DFT results

crystal & symmetry & system & theory & result \\
\hline
Zr3O & P6322 & at 600 K & r2SCAN & phonon frequency at 50% of cumulative κ$_{lat}$ (grain size 100 nm) 98 cm-1; phonon frequency at 90% of cumulative κ$_{lat}$ (grain size 100 nm) 162 cm-1 \\
Ca1 Cu1 S2 Sc1 Se1 & Cmcm & electrons & HSE06 + SOC & Seebeck coefficient at 300 K and a carrier concentration of 1e+18 cm⁻³ -486 μV/K; Seebeck coefficient at 300 K and a carrier concentration of 1e+19 cm⁻³ -291 μV/K; Seebeck coefficient at 300 K and a carrier concentration of 1e+20 cm⁻³ -120 μV/K; Seebeck coefficient at 300 K and a carrier concentration of 1e+21 cm⁻³ -36 μV/K \\